Computed values

formula; space group; theory; remark; result
Pr3NiTe; #11; r2SCAN+rVV10; another defect is cheaper; minimum swap energy ΔE_swap over pairs of unlike atoms 1.63 eV
Na2LiBiO4; #136; an optimally tuned hybrid (PBE-based); -; "tuned short-range exact-exchange admixture 23.1 %; Wannier spread Ω of the orbital used for tuning 0.93 Å²"